Calculated properties

## Ge4S2TeSe (Pm), 1 + 1 superlattice
rVV10 results
avg. distance from Te to its 3 NNs: 2.799 Å
avg. distance from Se to its 3 NNs: 2.632 Å